monoclinic ordered Al₀.₅Ga₁.₅CO [Pm, #6] by PBE+D3(BJ) => enthalpy of formation -0.7 eV per atom
trigonal AlBCO [P3m1, #156] by LDA (remark: doubtful: it includes the strain energy of another functional's geometry) => enthalpy of formation -1.3 eV per atom
orthorhombic Bi₂ZnO₆ [Pmn2₁, #31] by BLYP (remark: doubtful: it includes the strain energy of another functional's geometry) => enthalpy of formation -0.7 eV per atom
trigonal Nb₂Ta₂CN₃ [P3m1, #156] by TPSS (remark: doubtful: it includes the strain energy of another functional's geometry) => enthalpy of formation -1.0 eV per atom